## Lu<sub>2</sub>Co<sub>15</sub>Cd<sub>2</sub> in R-3m
DFT (r2SCAN) results
volume: 13.2 Å³ per atom

## Na<sub>5</sub>InSe<sub>4</sub> in I222
r2SCAN+rVV10 results
theoretical least direct gap: 2.12 eV

## SrC<sub>2</sub>O<sub>2</sub>N<sub>2</sub> in P2<sub>1</sub>/c
a learned potential, which relaxed it where DFT didn't results
volume, as a learned potential alone relaxes it: 11.66 Å³ per atom
formation energy, as a learned potential alone relaxes it: -1.277 eV per atom
energy above rivals, as a learned potential alone relaxes it: 126 meV per atom

## K2CoSe2 in Immm
DFT (PBEsol) results
remark: the magnetic order is undecided
magnetic moment: 0.20 μB per atom